DFT results

cubic SnMn3C [Pm-3m] was studied in r2SCAN, where its electrons per atom (filled shells, Mn 3d) equals 5.6, its band centre from the Fermi level (filled shells, Mn 3d) equals -2.85 eV, its electrons per atom (filled shells, Sn 5s) equals 1.5, its band centre from the Fermi level (filled shells, Sn 5s) equals -8.43 eV, its electrons per atom (filled shells, Sn 5p) equals 3.2 and its band centre from the Fermi level (filled shells, Sn 5p) equals -3.71 eV.